DFT results

[hybrid DFT (HSE06)] NiO2 (nickel dioxide), 2D slab, biaxial in-plane strain ε = +3% (remark: doubtful: the step to a band edge, which was taken from another method's bands, may not hold here): computed energy band gap = 2.68 eV
[hybrid DFT (HSE06)] K2CaC2O6 [R-3m]: computed energy band gap = 6.29 eV
[PBE0] trigonal In2O3 (indium oxide) [P-3m1]: computed energy band gap = 2.65 eV; vs measured: In2O3 (cubic, Ia-3): band gap 2.8 eV
[GW (G0W0 from PBE)] rutile TiO2 [P42/mnm]: computed energy band gap = 3.11 eV; vs measured: band gap 3.01 eV (rutile)
[hybrid DFT (HSE06)] ZnCr2O4 [I41/amd], +2.25% biaxial strain in the (001) plane: computed energy band gap = 4.26 eV
[DFT (PBE)] Sc3InN4 [C2/m]: computed energy band gap = 1.01 eV
[DFT (PBE)] tetragonal HfMoO5 [I4mm]: computed energy band gap = 1.02 eV
[GFN1-xTB (tight binding)] 2H graphite (carbon), -0.5% (0001) biaxial strain: computed energy band gap = 0.00 eV; vs measured: unstrained C (graphite, P63/mmc): band gap 0.0 eV (0 K)